Simulation summary

* YbBi$_2$O$_4$I (P4/mmm, tetragonal): HSE06 hybrid DFT calculated bandgap 2.22 eV
* PdAg$_4$Au$_5$ (P-1, triclinic): r2SCAN meta-GGA calculated bandgap 0.00 eV
* Sc$_2$Ti$_4$Ga$_3$N$_3$ (C2/c, monoclinic): r2SCAN meta-GGA calculated bandgap 0.00 eV
* NiAuIn$_2$ (Imm2, orthorhombic): r2SCAN meta-GGA calculated bandgap 0.00 eV